Computed values

Within r2SCAN meta-GGA, N at a vacancy of Ru near Ru on Al's site in Ru2Al3 [I4/mmm] (replacing one 2a Al atom) is found to have a distance from the N defect atom to the nearest Ru site of the perfect lattice of 1.31 angstrom.